## barium indium oxide BaIn$_{2}$O$_{4}$ (#11)
DFT (r2SCAN) results
hole mass (harmonic mean over directions): 1.472 m_e